## W2Ti2S7Se in P3m1, #156, ε_biax = +3% in the (0001) plane
HSEsol results
density of states within about 0.4 eV of the Fermi energy: 0.215 states/eV per atom